At the r²SCAN+rVV10 level, cesium sodium cadmium chloride (CsNa<sub>2</sub>Cd<sub>2</sub>Cl<sub>7</sub>) (I4/mmm) shows a m* of holes parallel to the (001) plane of 1.3 m_0. According to r2SCAN, PbCu<sub>2</sub>TeO<sub>6</sub> (P1) has a hole effective mass m<sub>h</sub>* at 17° from the (100) normal of 1.8 m_0, a hole effective mass m<sub>h</sub>* at 17° from the b* axis of 4.2 m_0 and a m<sub>h</sub>* (17° from c) of 16 m_0. At the r²SCAN+U level, Fe(SeO<sub>3</sub>)<sub>2</sub> (P2<sub>1</sub>/c) shows a m<sub>h</sub>* (18° from c) of 1.7 m_0, a hole effective mass along the b axis of 2.5 m_0 and a hole effective mass m<sub>h</sub>* at 18° from the (100) normal of 4.0 m_0. According to r2SCAN, SrCaGaGeN (P21/m) has a hole effective mass along the b axis of 0.082 m_0, a c-axis hole effective mass of 1.1 m_0 and a m<sub>h</sub>* (⊥ bc plane) of 1.8 m_0. At the r²SCAN+U+rVV10 level, C<sub>4</sub>H<sub>8</sub>CrO<sub>5</sub> (C2/c) shows a hole effective mass along a direction 7° from [10−1] of 19 m_0 and a hole effective mass along a direction 4° from [101] of 48 m_0. According to r²SCAN+rVV10, C<sub>5</sub>H<sub>6</sub>N<sub>6</sub> (P2/c) has a hole effective mass along the b axis of 6.2 m_0, a hole effective mass m<sub>h</sub>* at 8° from the (100) normal of 11 m_0 and a m<sub>h</sub>* (8° from c) of 24 m_0. According to r2SCAN, lanthanum neptunium nitride (LaNpN<sub>3</sub>) (Pnma) has a m*<sub>h</sub>,a of 1.9 m_0, a hole effective mass along the b axis of 2.1 m_0 and a c-axis hole effective mass of 2.3 m_0. According to r2SCAN, cadmium sulfite (P2<sub>1</sub>/c) has a hole effective mass along a direction 27° from [101] of 1.1 m_0, a m<sub>h</sub>* along [10−1] of 2.0 m_0 and a hole effective mass along the b axis of 2.2 m_0. At the r2SCAN level, lithium palladium fluoride (Li<sub>2</sub>PdF<sub>4</sub>) (P2<sub>1</sub>/c) shows a m*<sub>h</sub>,a of 0.56 m_0 and a hole effective mass m<sub>h</sub>* normal to the (001) plane of 17 m_0. According to r²SCAN+rVV10, C<sub>7</sub>H<sub>6</sub>ClNS (P-1) has a hole effective mass along a direction 17° from [1−10] of 7.0 m_0 and a hole effective mass along a direction 4° from [110] of 8.7 m_0. At the r²SCAN+rVV10 level, rubidium gold telluride (RbAuTe<sub>2</sub>) (P4/mbm) shows a m* of holes parallel to the (001) plane of 1.0 m_0 and a c-axis hole effective mass of 28 m_0. According to r²SCAN+rVV10, Mn(SeO<sub>4</sub>)<sub>2</sub> (C2/m) has a c-axis hole effective mass of 3.0 m_0, a hole effective mass along the b axis of 13 m_0 and a m<sub>h</sub>* (⊥ bc plane) of 28 m_0. According to r²SCAN+U, strontium cobalt iridium oxide (Sr<sub>3</sub>Co<sub>2</sub>IrO<sub>9</sub>) (C2) has a m*<sub>h</sub>,a of 2.5 m_0 and a hole effective mass along the b axis of 6.5 m_0. At the r2SCAN level, γ-uranium(VI) oxide (I4<sub>1</sub>/amd) shows a m* of holes parallel to the (001) plane of 14 m_0 and a c-axis hole effective mass of 23 m_0. According to r2SCAN, ordered NaMg<sub>0.5</sub>Cd<sub>0.5</sub>F<sub>3</sub> (P2<sub>1</sub>/c) has a hole effective mass along the b axis of 11 m_0, a hole effective mass at 10° from the c* axis of 13 m_0 and a hole effective mass at 10° from the a axis of 49 m_0. According to r²SCAN+rVV10, C<sub>12</sub>H<sub>14</sub>N<sub>4</sub>O<sub>4</sub> (P-1) has a hole effective mass m<sub>h</sub>* at 4° from [010] of 3.7 m_0 and a m<sub>h</sub>* (5° from c) of 19 m_0. According to r²SCAN+U, MnOF (C2/m) has a hole effective mass along the b axis of 1.4 m_0, a m<sub>h</sub>* (4° from c) of 2.3 m_0 and a hole effective mass m<sub>h</sub>* at 4° from the (100) normal of 6.1 m_0. According to r2SCAN, NbVCo<sub>2</sub>Sn<sub>2</sub> intermetallic (Pm) has a hole effective mass at 3° from the a axis of 1.4 m_0, a hole effective mass along the b axis of 1.6 m_0 and a hole effective mass at 3° from the c* axis of 1.8 m_0. According to r²SCAN+rVV10, C<sub>14</sub>H<sub>28</sub>Eu<sub>2</sub>N<sub>4</sub>O<sub>24</sub> (P-1) has a hole effective mass along a direction 33° from [10−1] of 26 m_0. According to r2SCAN, KSr(NH<sub>2</sub>)<sub>3</sub> (P2<sub>1</sub>/c) has a m<sub>h</sub>* (2° from c) of 1.0 m_0, a hole effective mass along the b axis of 4.3 m_0 and a hole effective mass m<sub>h</sub>* at 2° from the (100) normal of 12 m_0. At the r2SCAN level, protactinium zirconium nitride (PaZrN<sub>3</sub>) (C2/m) shows a hole effective mass along the b axis of 0.97 m_0, a m<sub>h</sub>* (⊥ bc plane) of 2.2 m_0 and a c-axis hole effective mass of 7.9 m_0. According to r2SCAN, delafossite copper gallium oxide has a m* of holes parallel to the (001) plane of 1.6 m_0 and a c-axis hole effective mass of 4.3 m_0. At the r²SCAN+U level, Li4GeV2SiO10 (P-4m2) shows a c-axis hole effective mass of 37 m_0. At the r²SCAN+rVV10 level, Tl2NpBr6 (P-31m) shows a m* of holes parallel to the (001) plane of 0.68 m_0 and a c-axis hole effective mass of 2.2 m_0.